Calculated properties

PW6B95-D3(BJ) on a saddle from the learned potential OrbMol-v2 predicts that the gas-phase abstraction reaction of Nb(CH₃)₃Cl₂ with SiH₃ to give Nb(CH₃)₃Cl and SiH₃Cl (remark: not checked against measurements; DFT didn't confirm this saddle) has an E_elec(TS) − E_elec(separated reactants) on the doublet surface of -66.3 kJ/mol.

r2SCAN+rVV10 gives the reaction O-H* + Si2Cl6 → O-Si(SiCl3)Cl2* + HCl (first ligand exchange; SiCl3 = trichlorosilyl) on α-phase Al₂O₃(0001) surface after hydroxylation, with an areal density of bridging OH of 15.3 nm⁻² (1.37 nm² cell) (remark: this method missed its lab check on barriers; a more strongly bound state lies off this path) a barrier height referenced to the adsorbed state of 0.75 eV and an effective energy barrier including the desorption step (largest climb from any state to any later state) of 0.75 eV.